First-principles data

BeCd$_{2}$ZnSe$_{4}$ in R3m, no. 160 was studied in GGA-PBEsol, where its lowest optical phonon at the zone centre (negative if imaginary) equals 27.53 cm⁻¹.
Within BEEF-vdW, ZnGa2GeO6 in P-3m1 is found to have a lowest optical phonon at the zone centre (negative if imaginary) of 46.66 cm⁻¹.
VPtGa in F$\bar{4}$3m, no. 216 was studied in vdW-DF3-opt1, where its lowest optical phonon at the zone centre (negative if imaginary) equals 202.4 cm⁻¹.
AgCd$_{2}$AlSe$_{4}$ in I$\bar{4}$2m, no. 121 was studied in GGA-PBEsol, where its lowest optical phonon at the zone centre (negative if imaginary) equals 33.00 cm⁻¹.
Within MACE-MPA-0 (machine-learned potential), Mg$_{5}$Co in P4/mmm, no. 123 (remark: doubtful: it relaxed to a cell whose proportions differ from the given one's by over 8%) is found to have a lowest optical phonon at the zone centre (negative if imaginary) of 83.95 cm⁻¹.
ordered ZnSe$_{0.25}$Te$_{0.75}$ in Amm2, no. 38 was studied in r²SCAN, where its lowest optical phonon at the zone centre (negative if imaginary) equals 44.76 cm⁻¹, its mean lattice thermal conductivity at 300 K equals 11.34 W/(m K) and its mean lattice thermal conductivity at 300 K with a single isotope of each element equals 11.78 W/(m K).
SnZr$_{2}$S$_{2}$Se$_{4}$ in C2, no. 5 was studied in r²SCAN+D3(BJ), where its lowest optical phonon at the zone centre (negative if imaginary) equals 45.85 cm⁻¹.
Within GGA-PBEsol, NaMgAgF6 in P312 (on the lattice of NaMgCuF6) (remark: doubtful: the cells may be in different spin or electronic states, so their differences needn't come from the stated change) is found to have a lowest optical phonon at the zone centre (negative if imaginary) of -50.83 cm⁻¹.